First-principles data

Crystal; System; Method; Shortest Cr···O contact between neighbouring molecules [Å]
solid Cr(C8H12BN)(CO)3 (C8H12BN has SMILES C1=CB2CCCCN2C=C1); molecular crystal, space group P21/c, 4 formula units per primitive cell; rev-vdW-DF2; 4.26